Simulation summary

With HSE06@PBE, we obtain for a sheet of GeS (+1% biaxial strain in its plane) an E_vac − E_CBM of 3.07 eV. With r2SCAN meta-GGA, we obtain for a 2D form of GeSe (-1.5% in-plane biaxial strain) an E_vac − E_CBM of 3.22 eV. Calculations on a 2D form of ordered Bi2Se1.5Te1.5 with HSE06 hybrid DFT (remark: doubtful) yield an E_vac − E_CBM of 4.52 eV. Calculations on a sheet of MoSSe with HSEsol (remark: doubtful) yield an E_vac − E_CBM of 3.50 eV. With DFT (PBE), we obtain for a 2D form of ordered SnS0.5Se0.5 an E_vac − E_CBM of 3.23 eV. Calculations on a sheet of Tl2O (-1.5% biaxial strain in its plane) with HSE06@PBE yield an E_vac − E_CBM of 3.96 eV. Calculations on a sheet of HfPtSSe3 with DFT (PBE) (remark: doubtful) yield an E_vac − E_CBM of 4.74 eV. With DFT-LDA, we obtain for a 2D form of GeSb2Te4 (in the SnSb2Te4 lattice) an E_vac − E_CBM of 4.52 eV. Calculations on a sheet of WSeS (+2.25% uniaxial strain along a shortest lattice vector, other dimensions held) with DFT (PBE) (remark: doubtful) yield an E_vac − E_CBM of 3.76 eV. Calculations on a 2D form of Bi2ZnTe4 with DFT (PBE) yield an E_vac − E_CBM of 4.46 eV. With DFT (PBE), we obtain for a 2D form of PtSnSe4 (+2.4% in-plane biaxial strain) an E_vac − E_CBM of 4.66 eV. Calculations on a 2D form of CaI2 with DFT (PBEsol) yield an E_vac − E_CBM of 2.93 eV. Calculations on a 2D form of ordered GaSe0.5S0.5 with PBEsol+D3(BJ)-ATM+SOC (remark: doubtful) yield an E_vac − E_CBM of 3.81 eV. With r²SCAN+D4, we obtain for a sheet of Sb2S3 an E_vac − E_CBM of 5.03 eV. Calculations on a 2D form of SnMg2Se6S with r²SCAN+D3(BJ) (remark: doubtful) yield an E_vac − E_CBM of 4.64 eV. With DFT (PBE), we obtain for a sheet of Ga3As3H2 (remark: doubtful) an E_vac − E_CBM of 2.87 eV.